r2SCAN meta-GGA run on Mg3Au (space group Pmmn) finished: density = 5.94 g/cm^3, atomization energy per atom = 2.51 eV/atom, DOS(E_F) = 0.311 per eV per atom
r²SCAN+rVV10 run on trigonal Al4Ge3SiSe4(0001) surface (space group P3m1) finished: surface energy γ = 0.12 J m-2
r²SCAN+rVV10 run on trigonal BiNbSe4 (space group P3) finished: density = 6.46 g/cm^3, energy above the convex hull of competing phases = 39 meV atom⁻¹, atomization energy per atom = 4.02 eV/atom, DOS(E_F) = 0.22 per eV per atom
r2SCAN meta-GGA run on trigonal Cs3SiH3I2 (space group P3m1) finished: shear modulus μ = 6 GPa, Young's modulus = 15 GPa
r2SCAN meta-GGA run on trigonal GdIn3O6 (space group P-3m1) finished: mean atomic volume = 14.1 Å^3/atom
r2SCAN meta-GGA run on orthorhombic Cs2CuNbS4(110) surface (space group Imm2) finished: ionization potential (IP) = 4.22 eV
r²SCAN+rVV10 run on NiBSb2 (space group P-4m2) finished: formation energy per atom = -0.07 eV/atom
r2SCAN meta-GGA run on K2Mg2Al2(OH)F11 (space group P212121), (111) surface (remark: perhaps lowered by a distortion) finished: surface energy γ = 0.61 J m-2